At the DFT (PBEsol) level, trigonal C$_2$SiTi (P3m1) (-1% (11$\bar{2}$0) biaxial strain) shows a cell length a of 3.176 Å, a c-axis lattice parameter of 20.83 Å, a density of 3.618 g/cm^3, an average distance from each atom to its closest neighbor of 1.920 Å, a minimum first-shell distance around Ti of 1.963 Å and a maximum distance from Ti to its first-shell neighbors of 2.072 Å. At the DFT (PBE) level, rhombohedral Cd$_3$Tl (R$\bar{3}$m) shows a density of 8.973 g/cm^3 and a Tl-site bond length averaged over the 12 nearest neighbours of 3.345 Å. At the DFT (PBEsol) level, a sheet of Sn3PbO4 (+0.8% uniaxial strain in its plane, at right angles to a shortest lattice vector) shows a theoretical direct band gap of 2.780 eV. According to MACE-MPA-0 (machine-learned potential), tetragonal AlAs$_3$In$_2$ (I$\bar{4}$m2) (uniaxial strain ∥ [110]: -3%) has a lowest q = 0 optical phonon frequency ν$_{opt}$ (minus sign if imaginary) of 54.42 cm-1. According to SCAN, orthorhombic AlLuO$_3$ (Imma) has a theoretical direct band gap of 5.065 eV. At the PBEsol0 level, tetragonal Ba$_3$HfO$_5$ (I4/mcm) shows a theoretical direct band gap of 4.867 eV. According to rSCAN, orthorhombic GeHf (Cmcm) has a DOS near E$_F$ (about ±0.4 eV) of 0.300 states/eV per atom. According to GW (G0W0@PBE), w-BN (uniaxial strain ∥ [1$\bar{1}$00]: +2%) has a theoretical band gap of 6.68 eV. When unstrained BN (h-BN, P63/mmc) is measured, the band gap is 5.9 eV (approximate). At the DFT (PBEsol) level, MgHgZn2O4 (Pm) shows a Hg-site bond length averaged over the 4 nearest neighbours of 2.241 Å. According to DFT (PBEsol), trigonal O$_9$ReW$_2$ (P$\bar{3}$m1) (+2.4% (0001) biaxial strain) has a DOS near E$_F$ (about ±0.4 eV) of 0.144 states/eV per atom, a strain energy per atom of 14.02 meV atom⁻¹ and a mean in-plane stress σ$_∥$ (positive = tensile) of 6.985 GPa. According to PW91, VTaO4 (Cmmm) has a DOS near E$_F$ (about ±0.2 eV) of 0.527 states/eV per atom, an electron spin polarization in an energy window around E$_F$ of 94.17 % and a largest single-site spin moment (m$_{max}$) of 1.692 Bohr magnetons. According to DFT (PBEsol), SrC2N2Se2 (C2/c) (-3.6% uniaxial strain along [001]) has a cell length a of 10.43 Å, a lattice parameter b of 6.765 Å, a c-axis lattice parameter of 7.822 Å, a density of 3.581 g/cm^3, an average distance from each atom to its closest neighbor of 1.560 Å and a minimum first-shell distance around C of 1.188 Å. According to PET-OMat-S (machine-learned potential), monoclinic ordered IrGe$_{0.5}$Si$_{0.5}$ (P2$_1$/m) has an E$_f$ of -0.51 eV atom⁻¹. According to DFT (PBE), In3Ga2AlN6 (Cm) (at 4 GPa) has a theoretical band gap of 0.66 eV. At the DFT (PBE) level, beta-Sn (I4$_1$/amd) (uniaxial strain ∥ [110]: -0.8%) shows a mean transverse normal strain of 0.241 %. According to optB88-vdW, trigonal AlGa$_2$N$_3$ (P3m1) (P3m1 chemical order, 33% hetero-pairs) (remark: doubtful: it includes the strain energy of another functional's geometry) has an energy difference ΔE with respect to the P3m1 arrangement having 17% dissimilar-atom pairs of -0.168 meV atom⁻¹. According to hybrid DFT (HSE06), an ultrathin sheet of ordered In$_{0.5}$Ga$_{0.5}$Se (in-plane strain: +0.75%, biaxial) has a theoretical direct band gap of 2.159 eV. At the PET-MAD-S 1.6 (machine-learned potential) level, tetragonal FKN$_2$W (P4/mmm) shows a volume of 13.2 A^3/atom. At the PET-OMat-S (machine-learned potential) level, rhombohedral CMoSiTi (R3m) shows a C$_{11}$ of 240.9 GPa, a C$_{12}$ of 121.7 GPa, a C$_{13}$ of 150.2 GPa, a C$_{33}$ of 259.1 GPa and a C$_{44}$ of -4.53 GPa. At the HSE06@PBE level, trigonal MgS (P3m1) (+2% (0001) biaxial strain) shows a theoretical band gap of 4.08 eV. According to MACE-MPA-0 (machine-learned potential), orthorhombic Zr (Ibam) has a structural energy difference ΔE relative to the bcc phase of -60.64 meV atom⁻¹. At the DFT (PBE) level, rhombohedral ordered In$_{0.5}$Ga$_{0.5}$P$_{0.5}$As$_{0.5}$ (R3m) shows a B$_0$ of 59 GPa. According to DFT (PBEsol), trigonal Co$_2$IN (P3m1) (remark: doubtful) has a density of 7.325 g/cm^3, an average distance from each atom to its closest neighbor of 2.004 Å, a c-axis lattice parameter of 6.287 Å and an I-site bond length averaged over the 4 nearest neighbours of 2.649 Å. According to PET-OMat-S (machine-learned potential), monoclinic ordered Ba$_{0.5}$Sr$_{0.5}$Ga$_2$Te$_4$ (C2) (uniaxial strain ∥ [001]: +1.5%) has a strain energy per atom of 0.672 meV atom⁻¹ and a uniaxial stress σ (positive in tension) of 0.400 GPa.